Simulation summary

With PET-OMAD-S (machine-learned potential), we obtain for AgHgBiS3 (#9) a volume of 22.5 Å³/atom.
With r2SCAN, we obtain for rhombohedral KO3I a hole mass (harmonic mean over directions) of 0.751 m_e.
With HSE06, we obtain for a nanosheet of TiSnSSe3 (uniaxial strain εxx = -1%, x ∥ shortest lattice vector) a work function of 5.90 eV.
Calculations on Co5AlSi2 (#55) with PBE yield a lattice constant a of 4.849 Å, a lattice constant b of 9.457 Å and a lattice constant c of 3.789 Å.
With PET-OMat-S (machine-learned potential), we obtain for Ti8CN7 (#65) (remark: without LO-TO splitting) a top optical phonon of 640 cm-1.
With MACE-MPA-0 (machine-learned potential), we obtain for ScNbGe2 (Pmn21) a volume of 17.7 Å³/atom.
Calculations on Gd2Ni7P4 (#31) with PBE+U yield a net moment of 1.10 μB/atom.
Calculations on GdYO2 (R3m) (+1% biaxial strain in the (0001) plane) with PBE yield a net moment of 2.12 μB/atom.